PBEsol ΔSCF on r2SCAN+rVV10 geometries predicts that a surface Co atom (bonded to 9 Co, and to Mo of the adsorbate; level with the adsorbate-free surface's top heavy atom; one of 2 alike) beside the adsorbed product of the step MoCl3* → MoCl2* + Cl* (earlier: MoCl5 dissociates at its bond to Cl, then the fragment gives Cl to the face) on clean Co(0001) surface (θ = 1.19 nm⁻²) (remark: its lab check passed, but had no case like this; the product may have lower forms; about the mean of a spin-split line) has a Co 2p3/2 chemical shift referenced to the substrate's own Co 2p3/2 line of 0.32 eV.